Simulation summary

According to GGA-PBEsol, Te substituting for P (6-fold site) in Mo2P3 [P-6m2] (1 in 21) has an electronic DOS in a window of about ±0.4 eV centered on the Fermi energy of 0.280 states/eV per atom.
At the HSE level, a Sb-on-Si substitution in EuPt<sub>2</sub>Si<sub>2</sub> [C2/m] (1 of 12 replaced) shows an electronic DOS in a window of about ±0.4 eV centered on the Fermi energy of 0.372 states/eV per atom, a near-E<sub>F</sub> spin polarization of -1.59 %, a total spin magnetic moment of the cell of 0.114 μ_B and a max. atomic spin moment m<sub>s</sub> of 6.916 μ_B.
According to LDA, a Bi-on-Ge substitution in CuTiGe [I4/mmm] (1 of 18 replaced) has an electronic DOS in a window of about ±0.4 eV centered on the Fermi energy of 0.429 states/eV per atom.
According to WC, Sc<sub>2</sub>MnAlC [C2/m] has an electronic DOS in a window of about ±0.4 eV centered on the Fermi energy of 0.444 states/eV per atom.
At the GGA-PBEsol level, a neutral P vacancy in CeZnPO [R-3m] (32-atom supercell) shows an electronic DOS in a window of about ±0.4 eV centered on the Fermi energy of 1.653 states/eV per atom, a near-E<sub>F</sub> spin polarization of 69.27 %, a total spin magnetic moment of the cell of 7.593 μ_B and a max. atomic spin moment m<sub>s</sub> of 0.731 μ_B.
According to HSE, Ti substituting for Hf (site 2 of 3) in Hf3TaN4 [Pmm2] (1 in 12) has an electronic DOS in a window of about ±0.4 eV centered on the Fermi energy of 0.270 states/eV per atom.
At the mBEEF level, Ni substituting for Ru (site 4 of 5) in Ru5Co7 [P3m1] (20% Ni) shows an electronic DOS in a window of about ±0.4 eV centered on the Fermi energy of 0.984 states/eV per atom, a near-E<sub>F</sub> spin polarization of -29.23 %, a total spin magnetic moment of the cell of 12.29 μ_B and a max. atomic spin moment m<sub>s</sub> of 1.847 μ_B.
At the HSE level, Zr substituting for Nb in Nb4O5 [P42/nmc] (1 in 16) shows an electronic DOS in a window of about ±0.4 eV centered on the Fermi energy of 0.187 states/eV per atom.
According to GGA-PBEsol, a Zn-on-Cu substitution in TiCo<sub>4</sub>Cu [F-43m] (1 of 4 replaced) has an electronic DOS in a window of about ±0.4 eV centered on the Fermi energy of 1.218 states/eV per atom, a near-E<sub>F</sub> spin polarization of -49.68 % and a max. atomic spin moment m<sub>s</sub> of 1.079 μ_B.
At the LDA level, a neutral Ge vacancy (9-fold site) in Ca<sub>5</sub>Ge<sub>3</sub>H [I4/mcm] (36-atom supercell) shows an electronic DOS in a window of about ±0.4 eV centered on the Fermi energy of 0.427 states/eV per atom.
According to GGA-PBEsol, RhAl<sub>3</sub> [P4<sub>2</sub>/mnm] has an electronic DOS in a window of about ±0.4 eV centered on the Fermi energy of 0.231 states/eV per atom.
According to HSE, Y<sub>5</sub>ScSb<sub>6</sub> [C2/m] has an electronic DOS in a window of about ±0.4 eV centered on the Fermi energy of 0.095 states/eV per atom.